Simulation summary

We ran r²SCAN+rVV10 on the etch step *ZrBr + HBr(g) → *ZrBr-Br + H (on 1 O) (HBr splitting its H-Br bond; once the site has reacted with 1 HBr) on m-ZrO₂(-111), clean surface (1.33 nm² cell) and found that its zero-point energy contribution to the adsorption energy prior to reaction is 0.02 eV.